According to optB88-vdW, the (11-20) facet of HgZn$_3$Se$_4$ (P3m1, no. 156) (d$_{slab}$ = 10.1 Å) (remark: doubtful: it includes the strain energy of another functional's geometry) has a surface energy σ of 0.38 J/m^2.
At the GGA-PBEsol level, the (1 1 0) facet of La$_4$YSe$_5$ (I4/mmm, no. 139) (d$_{slab}$ = 8.9 Å) shows an electron work function of 2.39 eV.
According to r²SCAN, a (101)-oriented film of GdCo$_2$B$_2$ (ca. 10 Å thick, outermost cobalt exchanged for iridium) has a total magnetic moment per atom of 1.43 μB/atom.
According to LDA+U, a neutral Sc antisite on the vanadium site (Sc$_{V}$) in ScVF$_6$ (Fm-3m, no. 225) (32-atom host supercell) has a mean density of states in a window of roughly ±0.4 eV centred on E$_F$ of 0.249 states/eV per atom, a spin polarisation near the Fermi level of 100 %, a M$_{tot}$ per cell of 6 μB and a maximum atom-resolved spin moment of 1.862 μB.
According to GGA-PBEsol, a Sn-on-Y substitution (Sn$_{Y}$) in M-YTaO$_4$ (C2/c, no. 15) (substitution level 1/4) (remark: doubtful) has a M$_{tot}$ per cell of 0.085 μB and a maximum atom-resolved spin moment of 0.020 μB.
According to TASK, Y$_2$Ni$_4$CuP$_3$ (P-4m2, no. 115) has a mean density of states in a window of roughly ±0.4 eV centred on E$_F$ of 0.488 states/eV per atom.
According to HSE06, a free-standing 2D crystal of SiC (R3m, no. 160) (3-layer) (remark: doubtful) has an E$_{vac}$ − E$_{CBM}$ of 2.53 eV. Experiment gives SiC (4H, P63mc) an electron affinity of 3.2 eV.
At the BEEF-vdW level, a Zr-on-Fe substitution (Zr$_{Fe}$) in α-FeSi$_2$ (substitution level 1/8) shows a mean density of states in a window of roughly ±0.4 eV centred on E$_F$ of 0.491 states/eV per atom, a spin polarisation near the Fermi level of 10.99 %, a M$_{tot}$ per cell of 3.998 μB and a maximum atom-resolved spin moment of 0.693 μB.
According to HISS, a sheet of W3Mo2S5Se5 (Cm) (1 layer) has an average electron effective mass of 0.34 m0.
At the GGA-PBEsol level, Na substituting for Li (site 1 of 2) in hexagonal LiO (P63/mmc) (1 in 36) shows a substitution energy E$_{sub}$ of 0.96 eV.
At the HSE06 level, Te substituting for As in Al4P2AsSb (Amm2) (1 in 6) (remark: doubtful) shows a substitution energy E$_{sub}$ of 1.14 eV.
According to LDA, HfFe$_2$Ni$_3$ (Imm2, no. 44) (remark: doubtful: it includes the strain energy of another functional's geometry) has a HfFe$_5$–HfNi$_5$ mixing energy (F-43m endmembers as reference) of 51.82 meV per atom.